{"compound": "a-SiO₂ (4.1 OH/nm²)", "system": "band of the Si-O stretch of O bonded to Mo and Si (the lower in wavenumber of 2 such; one mode per cell) at the reacting site before the step O-H* + (O)2MoCl3* → (O)3MoCl2* + HCl (earlier: MoCl5 binds at O-H and loses Cl as HCl, then the grafted group loses Cl as HCl to another O-H), 1.5 nm² cell", "method": "GGA-PBEsol", "remark": "not checked against measurements; one small patch, and a learned potential made the glass; less sure, as it couples to atoms that were held", "per-cell infrared absorption intensity for light polarized normal to the surface [km/mol]": 16}